Simulation summary

| Formula | System | Functional | Remark | Thickness measured from the bottom atomic plane to the top atomic plane [Å] | out-of-plane 2D polarization (positive upward) [pC/m] | Electrostatic potential offset of the upper vacuum from the lower vacuum [V] |
|---|---|---|---|---|---|---|
| a CuInP2S6-type monolayer of CuYP2Se6 | relaxed from a polar start, dipole pointing up | r²SCAN+rVV10 | not checked against measurements; another form is lower than the polar one | 3.54 | 3.35 | 0.378 |